Simulation summary

LaLuO3 (P3m1), +1% uniaxial strain along [0001] by DFT (PBEsol) → mean strain normal to the load axis -0.231 %
Al<sub>7</sub>Au<sub>3</sub>Lu (R-3c), +0.5% axial strain in the [11-20] direction by DFT (r2SCAN) → mean strain normal to the load axis -0.138 %
NiAs-type BiNi, -2% axial strain in the [0001] direction by DFT (r2SCAN) → mean strain normal to the load axis 0.744 %
KNaAl2Te4 (I422), -3% uniaxial strain along [001] by DFT (PBEsol) → mean strain normal to the load axis 0.691 %
RuTiZrSr<sub>3</sub>O<sub>9</sub> (P3m1), -1.6% axial strain in the [0001] direction by DFT (PBEsol) → mean strain normal to the load axis 0.494 %
beta-Sn<sub>3</sub>N<sub>4</sub> (P6<sub>3</sub>/m), +0.75% axial strain in the [0001] direction by DFT (PBE) → mean strain normal to the load axis -0.207 %
Sn<sub>2</sub>GeTe<sub>3</sub> (P-3m1), +1.6% axial strain in the [1-100] direction by DFT (PBE) → mean strain normal to the load axis -0.421 %
SnSi2CGe2 (P3m1), -1% uniaxial strain along [0001] by DFT (r2SCAN) → mean strain normal to the load axis 0.172 %